When a (100)-oriented In₃O₈P₂ surface (I4̄3d) (top layer half a layer of O, then P, 2 O, 3 In, 2 O, P, 4 O and P, from the bulk band edges) is calculated with HSE06, the E_vac − E_CBM is 3.19 eV.

We ran r2SCAN+rVV10 on the (110) surface of Ag2In2SeS3 (C2) (ending in Se over In, from the bulk band edges) and found that its E_vac − E_CBM is 5.02 eV.

We ran r2SCAN+U on a (100)-oriented Ni₃O₈Zn₂ surface (C2/m) (top layer Zn, then 4 O, from the bulk band edges) and found that its E_vac − E_CBM is 5.81 eV.

When the (101) surface plane of SrZrSe₃ (strontium zirconium selenide) (Pnma) (top layer Se, then Sr, from the bulk band edges) is calculated with r2SCAN+rVV10, the E_vac − E_CBM is 4.91 eV.

We ran HSE06 on the (011) surface of Sb8Se3S9 (P-1) (ending in 2 S over Se, from the bulk band edges) and found that its E_vac − E_CBM is 4.55 eV.

When the (010) surface of Mg2WO5 (Cmcm) (ending in 2 O over 2 Mg, from the bulk band edges) is calculated with r²SCAN, the E_vac − E_CBM is 4.54 eV.

When a (001)-oriented Ba₂O₁₈Ru₇ surface (P1̄) (top layer O, then Ba, from the bulk band edges) is calculated with HSE06, the E_vac − E_CBM is 4.31 eV.

When the (110) surface of Ca5Sn2As6 (Pbam) (ending in Ca over As, Ca and SnAs2, from the bulk band edges) is calculated with r2SCAN+rVV10, the E_vac − E_CBM is 1.71 eV.

When a (101)-oriented AsO₈Sc₂V surface (I4̄m2) (top layer Sc, then 2 O, O and VO, from the bulk band edges) is calculated with r²SCAN, the E_vac − E_CBM is 3.24 eV.

We ran HSE06 on a (112)-oriented CaF₈LiU surface (I4̄) (top layer F, then F and F, from the bulk band edges) and found that its E_vac − E_CBM is 5.51 eV.

We ran r2SCAN+U on a (105)-oriented Nd₄Ni₃O₈ surface (I4/mmm) (top layer half a layer of Nd₂O, then Ni, from the bulk band edges) (remark: 4f levels left out) and found that its E_vac − E_CBM is 2.79 eV.

When the (331) surface of FeN (F-43m) (ending in half a plane of N over half a plane of Fe and N, from the bulk band edges) is calculated with r²SCAN, the E_vac − E_CBM is 4.93 eV.

When the (112̄2) surface plane of Fe₂(SeO₃)₃ (ferric selenite) (P6₃/m) (top layer O (out of SeO), then 2 O (out of 3 O), SeO, 2 Fe (out of Fe₂SeO), SeO (out of Fe₂SeO), O (out of 3 O), Se (out of SeO) and O, from the bulk band edges) is calculated with r2SCAN+U, the E_vac − E_CBM is 4.24 eV.

When the (001) surface of orthorhombic Sr2Si (Pnma) (ending in Sr over Si, from the bulk band edges) is calculated with HSE06, the E_vac − E_CBM is 1.71 eV.

We ran HSE06 on a (102)-oriented Bi₂ILaO₄ surface (P4/mmm) (top layer O, then O and LaBi₂I, from the bulk band edges) and found that its E_vac − E_CBM is 4.03 eV.

When a (001)-oriented double perovskite InO₆Sr₂Ta surface (top layer O, then 2 Sr, from the bulk band edges) is calculated with r²SCAN, the E_vac − E_CBM is -0.26 eV.